formula, space group, system, method, remark, ΔE_sub [eV]
Y3RhSi3, P-1, "Ag substituting for Rh, 1 in 4", HSE, -, 2.2
Pt2Ge, P31m, "lead-on-platinum substitution (Pb(Pt)) (11-fold site), 1 in 18", SCAN+rVV10, doubtful: it includes the strain energy of another functional's geometry, 1.6
double perovskite OsNiBa2O6, -, "lanthanum-on-barium substitution (La(Ba)), 1 in 8", GGA-PBEsol, -, -1.7
SnSr2O4, Cmce, "gallium-on-tin substitution (Ga(Sn)), 1 in 4", r²SCAN, -, 1.6
Ruddlesden–Popper Sn2Ba3O7, -, "indium-on-tin substitution (In(Sn)), 1 in 4", HSE, doubtful: the cell isn't fully relaxed, 2.8
NiRh4Ca2B4, Fmmm, "gold-on-rhodium substitution (Au(Rh)) (site 1 of 2), 1 in 12", HSE, -, 2.2
B2 RuTi, Pm-3m, "yttrium-on-titanium substitution (Y(Ti)), 1 in 16", BEEF-vdW, doubtful: it includes the strain energy of another functional's geometry, 1.6
Ca2TeCl2, P-3m1, "antimony-on-tellurium substitution (Sb(Te)), 1 in 6", GGA-PBEsol, -, 2.4
Pt5Fe, P-62m, "manganese-on-iron substitution (Mn(Fe)), 1 in 6", r2SCAN+rVV10, -, -0.7
TiCu2Al4, R3m, "Mo substituting for Ti, 1 in 4", HSE, -, 0.0
Ru6NbTa2Ti3, P-3m1, "tungsten-on-tantalum substitution (W(Ta)), 1 in 8", optB88-vdW, doubtful: it includes the strain energy of another functional's geometry, 1.4
CdPb5Se3Te3, P3m1, "antimony-on-tellurium substitution (Sb(Te)) (site 3 of 3), 1 in 12", r²SCAN, -, 1.6
SrGe2, R-3m, "arsenic-on-germanium substitution (As(Ge)) (site 1 of 2), 1 in 16", r²SCAN, -, -0.2
Co3Ti5, P4/mmm, "nickel-on-cobalt substitution (Ni(Co)) (13-fold site), 1 in 12", r2SCAN+rVV10, doubtful: it includes the strain energy of another functional's geometry, 0.2
Bi4Sr8OF2, I4/mmm, "selenium-on-bismuth substitution (Se(Bi)) (14-fold site), 1 in 8", BEEF-vdW, doubtful: it includes the strain energy of another functional's geometry, -0.8
Mg2ZrO4, I41/amd, "Na substituting for Mg, 1 in 8", PET-OMat-S (machine-learned potential), -, 4.2
ZnIn2SiO6, R-3, "Ga substituting for Zn, 1 in 4", GGA-PBEsol, -, 0.3
GaIr2, P2/m, "cobalt-on-iridium substitution (Co(Ir)) (next to 6 Ga and 7 Ir), 1 in 16", vdW-DF2, doubtful: it includes the strain energy of another functional's geometry, 0.1
Ga2In3N5, I-4m2, "scandium-on-indium substitution (Sc(In)) (site 2 of 2), 1 in 15", GGA-PBEsol, -, -3.4
AlAuTa2, P4/mmm, "germanium-on-aluminum substitution (Ge(Al)), 1 in 8", r²SCAN, -, 0.5
Y3ZrO, R-3m, "Ti substituting for Zr, 1 in 7", GGA-PBEsol, -, 0.3
Zn8Pd4La, C2/m, "nickel-on-zinc substitution (Ni(Zn)) (14-fold site), 1 in 16", GGA-PBEsol, -, 0.3
AlAg2, P4/nmm, "indium-on-silver substitution (In(Ag)) (next to 12 Ag), 1 in 16", MACE-MPA-0 (machine-learned potential), -, -0.3
SrNa2O2, P-3m1, "lanthanum-on-strontium substitution (La(Sr)), 1 in 6", r2SCAN+D3(BJ), -, 0.4
CsRb3Zn2Sn2, Pm, "Ga substituting for Zn, 1 in 8", r2SCAN+D3(BJ)-ATM, doubtful: it includes the strain energy of another functional's geometry, 0.2
SnPbMgS3, P3m1, "germanium-on-tin substitution (Ge(Sn)), 1 in 4", r2SCAN+rVV10, -, 0.5
VMoRu, P4/nmm, "Cr substituting for V, 1 in 8", HSE, -, 2.2
CaSr2O3, Fddd, "scandium-on-calcium substitution (Sc(Ca)), 1 in 4", r²SCAN, -, 0.6
BiSnSc4N2, P-6m2, "phosphorus-on-nitrogen substitution (P(N)), 1 in 8", SevenNet-l3i5 (machine-learned potential), -, 1.2
MoWTa2S8, Imm2, "oxygen-on-sulfur substitution (O(S)) (site 3 of 4), 1 in 16", r²SCAN, doubtful: it includes the strain energy of another functional's geometry, -2.1
Cu2Sc2Sr3O5Se2, I4/mmm, "antimony-on-selenium substitution (Sb(Se)), 1 in 4", GGA-PBEsol, -, 1.8
NiBa3O4, R-3c, "fluorine-on-oxygen substitution (F(O)) (next to 6 Ba), 1 in 16", AM05, doubtful: it includes the strain energy of another functional's geometry, -1.8